Simulation summary

Crystal & Symmetry & Functional & B0 [GPa] \\
\hline
ZnHfO3 & R-3, rhombohedral & PBEsol & 171 \\
Sc5Pt4Sn & P4/mmm, tetragonal & PET-OMat-S (machine-learned potential) & 106 \\
Ba3MgO & Pm-3m, cubic & HSE06 & 27 \\
Mo2AsP & Pmc21, orthorhombic & r2SCAN & 185 \\